DFT results

| Crystal | Space group | System | Method | Result |
|---|---|---|---|---|
| NpTi$_2$O$_6$ | C2/m, no. 12 | - | HSE06 | calculated E$_g$ (direct) 3.44 eV; calculated band gap with SOC 3.36 eV |
| dilead molybdate (Pb$_2$MoO$_5$) | C2/m, no. 12 | neutral vacancy on the O sublattice, in the oxygen-rich limit | r²SCAN | E$_{form}$ 4.0 eV |